DFT results

r²SCAN+rVV10 with HSE06 band edges gives I-42m Cu2CdGeTe4(001) on I-42m Cu2CdSiTe4(001) a VBO (Cu2CdGeTe4 relative to Cu2CdSiTe4) of 0.161 eV and a CBO (Cu2CdGeTe4 relative to Cu2CdSiTe4) of -0.454 eV.
r²SCAN+rVV10 with HSE06 band edges predicts that Fm-3m Pd(100) on P-3m1 Mg3Nb6O11(01-12) (remark: this method failed a lab check: a barrier's change between two metals on one substrate) has a barrier height Φ_Bn of 0.689 eV and a barrier height Φ_Bp of 0.493 eV.
HSE06 with spin–orbit coupling predicts that AlAs0.8125Sb0.1875/InP on In0.5Al0.5As(001) has a CBO (InP relative to AlAs0.8125Sb0.1875) of -0.364 eV, a VBO (AlAs0.8125Sb0.1875 relative to InP) of 0.250 eV, a calculated band gap E_g of AlAs0.8125Sb0.1875 of 1.50 eV and a calculated band gap E_g of InP of 1.39 eV.
r²SCAN+rVV10 with HSE06 band edges predicts that the CaSnF6(01-12) (R-3)/CoCr2O4(111) (Fd-3m) heterojunction has a VBO (CaSnF6 relative to CoCr2O4) of -5.91 eV and a CBO (CaSnF6 relative to CoCr2O4) of -1.79 eV.
r2SCAN meta-GGA predicts that the iridium hafnium silicide Ir2HfSi in Pnma, no. 62 has a mean atomic volume of 15.4 Å³ per atom.
r²SCAN+rVV10 with HSE06 band edges predicts that MoSi2(110)/single-layer GaTe (remark: this method failed a lab check: a barrier's change between two contacts, against spectra) has a barrier height Φ_Bn of 0.438 eV and a barrier height Φ_Bp of 1.68 eV.
r²SCAN+rVV10 with HSE06 band edges predicts that the Sr2Nb2O7(010) (Cmc21)/SrY2O4(001) (Pnma) heterojunction has a VBO (Sr2Nb2O7 relative to SrY2O4) of -1.19 eV and a CBO (Sr2Nb2O7 relative to SrY2O4) of -2.44 eV.
r2SCAN meta-GGA predicts that Bi in the Ag matrix (T = 550 K) has a ΔG_seg (bulk → GB) of -0.357 eV, an E_seg,min of -0.623 eV and a volume change per solute atom of 12.8 Å³.
r²SCAN+rVV10 predicts that P6/mmm SrAg5(0001) on P3121 AlAsO4(0001) (remark: this method failed a lab check: work of separation) has a work of separation W_sep of 1.80 J m-2.
r²SCAN+rVV10 predicts that a HfS2(0001) (P-3m1)/6H SiC(0001)B stack has a work of separation W_sep of 0.794 J m-2, a shortest interatomic distance across the interface of 2.21 angstrom and an interface dipole Δ of 0.191 eV.
r²SCAN+rVV10 gives a BiAlO3(11-20) (R3c)/SiO2(10-10) (P3221) stack a shortest interatomic distance across the interface of 1.58 angstrom.
HSE06 with r²SCAN's spin-orbit shift predicts that phosphorene on ZrNI has a calculated band gap E_g of ZrNI of 1.17 eV and a calculated band gap E_g of phosphorene of 1.55 eV.
r²SCAN+rVV10 gives a Sb2Te2Se(0001) (R-3m)/ZrO2(101) (P42/nmc) stack a work of separation W_sep of 0.323 J m-2, a shortest interatomic distance across the interface of 3.24 angstrom and an interface dipole Δ of -0.0701 eV.
r²SCAN+rVV10 predicts that a TiC(100) (Fm-3m)/Ca3PN(100) (Pm-3m) stack, fit 2 (remark: this method failed a lab check: work of separation) has a work of separation W_sep of 1.23 J m-2.
r²SCAN+rVV10 gives a CuAlS2(101) (I-42d)/YOF(0001) (R-3m) stack a work of separation W_sep of 0.623 J m-2, a shortest interatomic distance across the interface of 1.70 angstrom and an interface dipole Δ of 1.66 eV.
r²SCAN+rVV10 with HSE06 band edges gives Cu2ZnGeTe4(001) (I-4) contacted by Ni3Sn4(001) (C2/m) (remark: this method failed a lab check: a barrier's change between two metals on one substrate) a barrier height Φ_Bn of 0.144 eV and a barrier height Φ_Bp of 0.245 eV.